DFT results

According to DFT (r2SCAN), CaCu5-type Ni5Th has a largest atomic moment of 0.40 μB, a magnetisation of 0.19 T, a size of the spin polarisation at Fermi level of 49 % and a lead of parallel spins over the best other order of 16 meV per magnetic atom.